Calculated properties

[MEAM (force field)] AlN (aluminum nitride), -0.5% biaxial strain in the (0001) plane: lowest optical phonon at the zone centre (negative if imaginary) = 189.3 cm⁻¹